With PET-OMat-S+D3(BJ) (machine-learned potential), we obtain for Ag1 In2 Li1 Te4 [Aem2] a transverse acoustic velocity v$_{T}$ in polycrystalline form of 1.288 km s⁻¹ and a Debye characteristic temperature from elastic data of 135.2 K.